{"compound": "Li–Tl pair (neutral atoms, isolated)", "system": "lowest electronic state found", "method": "scalar-relativistic r2SCAN", "HOMO eigenvalue at an interatomic distance of 0.9 Å [eV]": -4.72, "HOMO eigenvalue at an interatomic distance of 1 Å [eV]": -4.46, "HOMO eigenvalue at an interatomic distance of 1.1 Å [eV]": -4.28, "HOMO eigenvalue at an interatomic distance of 1.2 Å [eV]": -4.14, "HOMO eigenvalue at an interatomic distance of 1.3 Å [eV]": -4.01, "HOMO eigenvalue at an interatomic distance of 1.4 Å [eV]": -3.89}
{"compound": "amorphous oxide with a metal composition of In:Ga:Zn = 3:1:2", "system": "O atom (bonded to 3 In and 1 Zn at 1.95 to 2.29 Å), defect-free, quenched sample 7", "method": "r2SCAN with semicore states", "remark": "such values missed their lab check; a learned potential made the glass", "¹⁷O NMR quadrupolar coupling parameter C_Q [MHz]": -1.94}
{"compound": "amorphous oxide with a metal composition of In:Ga:Zn = 2:1:1", "system": "O atom (neighbours Ga at 1.88 Å (which has 4 O), In at 2.11 Å (6 O), In at 2.12 Å (6 O); 2.48 Å from the defect) at an O vacancy (charge +1; the missing O was bonded to 1 In, 2 Ga and 1 Zn; nearest metals Ga at 1.8 Å, Ga at 1.9 Å, In at 2.2 Å, Zn at 2.2 Å and In at 3.7 Å)", "method": "LAK on r2SCAN geometries", "remark": "not checked against measurements; a learned potential made the glass; this form is never the stable one in HSE06", "A_iso(¹⁷O) [MHz]": -66.5, "principal ¹⁷O HFCC (smallest in magnitude) [MHz]": -54.4, "intermediate-magnitude ¹⁷O A-tensor principal component [MHz]": -54.7, "¹⁷O hyperfine tensor eigenvalue of greatest magnitude [MHz]": -90.3}
{"compound": "amorphous Ga2O3", "system": "O atom (bonded to 3 Ga; 2.65 Å from the defect) (the 3rd highest in coupling of 3 such) at an O vacancy holding two H (charge +2; as one H on metal and a hydroxyl; the missing O was bonded to 3 Ga; nearest metals Ga at 1.8 Å, Ga at 1.9 Å, Ga at 2.4 Å, Ga at 3.1 Å and Ga at 3.5 Å)", "method": "HSE06 on r2SCAN geometries", "remark": "such values missed their lab check; a learned potential made the glass", "¹⁷O NMR quadrupolar coupling parameter C_Q [MHz]": 3.80}
{"compound": "MgAl₂O₄ (amorphous)", "system": "reaction Al-O + H2O → Al-OH + H-O of one molecule with one Al-O bond, at one 1.84 Å bond picked for a low transition state, with the attacked Al bonded to 5 O, and the leaving O to 2 Al and 1 Mg at angles of 94° and 141° to the bond", "method": "PBE0-D3(BJ) on r2SCAN+rVV10 geometries", "remark": "a learned potential made the glass", "calculated gamma-point energy gap of the simulation cell before exposure to the molecule [eV]": 6.06, "calculated supercell band gap at Γ with the unreacted molecule nearby [eV]": 5.91, "calculated Γ-point band gap of the product supercell [eV]": 5.85}
{"compound": "electron-impact cracking of ZrCl₂(NH₂)₂ gas to ZrCl(NH₂)₂⁺ + Cl + 2e⁻", "method": "CCSD(T)//ωB97X-D3(BJ)", "remark": "not checked against measurements", "thermodynamic threshold energy at 0 K [eV]": 11.56}
{"compound": "ordered Hf₀.₅Zr₀.₅O₂", "space_group": "Cmmm, no. 65", "system": "silicon atom occupying a hafnium lattice site", "method": "r²SCAN", "remark": "this charge state isn't settled", "Bader charge of the Si atom in charge state +3 [e]": 3.33, "Bader charge of the Si atom in charge state 0 [e]": 3.27, "Bader charge of the Si atom in charge state -1 [e]": 3.22, "Bader charge of the Si atom in charge state -2 [e]": 3.26}
{"compound": "SiH₂(OH)-Si(GeH₃)₃/H2O etch reaction (SiGe cluster model, Si-Si bond breaking, aqueous)", "system": "3 further explicit waters, in pure water, direct path with no adduct", "method": "PBE0-D3(BJ)/SMD//B3LYP-D4", "remark": "this method missed its lab check; the change with temperature is unreliable", "log10 of the per-bond transition state theory rate in s⁻¹ at 80 °C in pure H2O": -1.0, "log10 of the per-bond transition state theory rate in s⁻¹ at 160 °C in pure H2O": -0.2}
{"compound": "polar orthorhombic (Pca21) HfO2 with La on 6.25% of the cation sites, Sc on 6.25% of the cation sites and compensating vacancies on 3.12% of the O sites", "system": "stress-free, one quasi-random Hf28La2Sc2O62 cell", "method": "r2SCAN+rVV10", "unit-cell volume per cation site [Å^3]": 33.66, "average polar distortion amplitude per anion, measured from the fluorite positions [Å]": 0.267}
{"compound": "amorphous In-Ga-Zn oxide (In:Ga:Zn = 4:1:1)", "system": "O atom (bonded to 2 In and 1 Ga; 2.99 Å from the defect) at interstitial H (charge -1; as H on metal; nearest metals In at 1.8 Å, In at 2.0 Å, In at 2.9 Å, In at 3.0 Å and Ga at 3.0 Å)", "method": "r²SCAN", "remark": "not checked against measurements; a learned potential made the glass; usually not the lowest form at this charge; without the cell's charged background, about 0.2 eV higher per unit of positive charge; with the core hole its sign may differ", "initial-state ΔBE(O 1s) vs. the O mean in the defect-free film [eV]": 0.10, "initial-state ΔBE(O 1s) vs. the same atom without the defect [eV]": 0.05}
{"compound": "gas-phase reaction Se(OiPr)2 → Se(OH)(OiPr) + propene", "method": "transition-state theory on r2SCAN-D4//PBE0-D3(BJ)", "remark": "not checked against measurements", "lg(k∞/s⁻¹) at T = 200 °C": -8.1, "lg(k∞/s⁻¹) at T = 300 °C": -4.2, "lg(k∞/s⁻¹) at T = 400 °C": -1.5}
{"compound": "the reaction Mo(NH)Cl3* → MoCl3* + NH* on Mo/N-terminated β-Mo2N(001)", "method": "harmonic transition-state theory on rev-vdW-DF2", "remark": "this method missed its lab check on barriers; the program warned about an electronic state; a much lower path may exist", "log10(kf/s⁻¹) at 200 °C": -1.4, "log10(kf/s⁻¹) at 300 °C": 1.0, "log10(kf/s⁻¹) at 400 °C": 2.8}
{"compound": "an antiparallel bilayer of H-WTe2 on H-MoTe2 in AbA CbC stacking", "system": "sites lettered from the bottom, anions in capitals, strained to a common lattice", "method": "HSE06 on r2SCAN+rVV10 geometries", "remark": "not checked against measurements", "calculated band gap [eV]": 1.32}
{"compound": "Σ3 (111)[1-10] symmetric tilt grain boundary in bcc Mo", "method": "r²SCAN", "remark": "this method missed its lab check", "excess energy of the grain boundary per unit area [J/m^2]": 2.026, "area-normalized excess volume [Å]": 0.26}
{"compound": "reduced-density amorphous InGaZnO₄ (ρ = 5.53 g cm⁻³)", "system": "Ga atom (bonded to 4 O; 3.98 Å from the defect) at an O vacancy holding one H (charge -1; as H on metal; the missing O was bonded to 3 In and 1 Ga; nearest metals Ga at 1.9 Å, In at 2.6 Å, In at 2.7 Å, In at 3.1 Å and Ga at 3.2 Å)", "method": "LAK on r2SCAN geometries", "remark": "such values missed their lab check; a learned potential made the glass; metals trap two of the electrons, and in HSE06 such forms are almost never as stable as charge +1; includes a lasting rearrangement of the glass; the sign means little, as η is near 1", "⁷¹Ga quadrupolar coupling constant C_Q [MHz]": -21.1}
{"compound": "the gas-phase reaction Mo(cyclo[CH2CHCHCHCHCHCH])(CO)2 + B(OH)(OSiH3)2 → MoH(cyclo[CH2CHCHCHCHCHCH])(OB(OSiH3)2)(CO)2", "system": "second reactant: a molecular model of boron's hydroxyl; surface modeled: silica", "method": "transition-state theory with Eckart tunneling on ωB97M-V//ωB97X-D3(BJ)", "remark": "not checked against measurements", "base-10 logarithm of the limiting high-pressure rate constant k∞ in cm³ molecule⁻¹ s⁻¹ at 100 °C": -17.0, "base-10 logarithm of the limiting high-pressure rate constant k∞ in cm³ molecule⁻¹ s⁻¹ at 200 °C": -16.9, "base-10 logarithm of the limiting high-pressure rate constant k∞ in cm³ molecule⁻¹ s⁻¹ at 300 °C": -16.8, "base-10 logarithm of the limiting high-pressure rate constant k∞ in cm³ molecule⁻¹ s⁻¹ at 400 °C": -16.7}
{"compound": "rock salt GaN with Zn on 25% of the cation sites and Ti on 25% of the cation sites", "system": "stress-free, one quasi-random Ga24Zn12Ti12N48 cell", "method": "r2SCAN+rVV10", "Q_Bader(Ga), mean [e]": 1.74, "Q_Bader(Ti), mean [e]": 2.09, "Q_Bader(Zn), mean [e]": 1.20, "Q_Bader(N), mean [e]": -1.69}
{"compound": "FeCl₂ (10-14)", "system": "top Fe atom (originally bonded to 5 Cl) carrying 1 CO, 1.50 nm² cell", "method": "r2SCAN+rVV10", "remark": "another spin state is close in energy", "Bader partial charge on the iron atom [e]": 1.34, "net Bader charge of all ligands [e]": -0.06, "Δz of the Fe atom (positive outward) [Å]": 0.33, "bond length from the Fe atom to its nearest bonded surface atom [Å]": 2.34, "residual coordination number of the Fe atom to the surface": 5}
{"compound": "single-layer GaS stacked on polar single-layer CuInP₂S₆", "system": "√3×√3 on 1×1 cells, rotated by 30°, the polar layer strained to fit, the polar layer's dipole towards GaS, which lies on its side with the Cu", "method": "rev-vdW-DF2 with spin-orbit coupling", "remark": "not checked against measurements", "valence band maximum relative to the vacuum above (at K in the supercell's folded zone) [eV]": -6.067, "layer 1 character of the valence-band maximum (bottom layer = 1) [%]": 100, "layer 2 character of the valence-band maximum (bottom layer = 1) [%]": 0.00, "vacuum-aligned CBM (top-surface vacuum, supercell Γ) [eV]": -4.591, "layer 1 contribution to the CBM (layers counted from the bottom) [%]": 89, "layer 2 contribution to the CBM (layers counted from the bottom) [%]": 11}
{"compound": "rock salt GaN with Ca on 8.33% of the cation sites and Si on 8.33% of the cation sites", "system": "stress-free, one quasi-random Ga40Ca4Si4N48 cell", "method": "HSE06 on r2SCAN+rVV10 geometries", "remark": "this method missed its lab check", "calculated band gap (counting any defect levels) [eV]": 2.62}
{"compound": "a-Si₃N₄ surface at coverages of 4.3 nm⁻² for NH₂ and 4.3 nm⁻² for NH", "system": "C atom (bonded to 3 H and Ga; one of 3 alike) of intact adsorbed GaMe3, coverage 0.86 per nm²", "method": "r2SCAN ΔSCF on r2SCAN+rVV10 geometries", "remark": "its lab check passed, but had no case like this; one small patch, and a learned potential made the glass; the surface is metastable, as it has a lower form", "C 1s binding energy (referenced to the vacuum level of the adsorbate-free surface, calibrated to one measured line) [eV]": 287.30}
{"compound": "Ag–Cd pair (neutral atoms, isolated)", "system": "lowest electronic state found, spin-unrestricted", "method": "scalar-relativistic r2SCAN", "S² expectation value at an internuclear distance of 2.4 Å": 0.76, "S² expectation value at an internuclear distance of 2.6 Å": 0.76}
{"compound": "aqueous-phase C₄H₈NO₄⁺", "system": "singlet, protonated at amine N and carboxyl O ×2; ligand, in any protonation state: iminodiacetate", "method": "B3LYP-D4/C-PCM with 12 explicit outer waters", "average number of hydrogen bonds donated to outer-sphere water molecules": 4, "mean number of H-bonds accepted by the solute from the outer waters": 2.7}
{"compound": "N on O's site in amorphous Ga-Zn oxide (Ga:Zn = 1:1)", "system": "at an O site originally bonded to Ga at 1.83 Å, Ga at 1.84 Å, Zn at 1.98 Å, Fermi level at the conduction band minimum, against ½N2 and ½O2", "method": "DD-PBE0", "remark": "a learned potential made the glass; not checked against measurements, and a related check on crystals missed; a single hole may be bound too weakly; one site in one model", "formation energy at charge 0 [eV]": 4.53}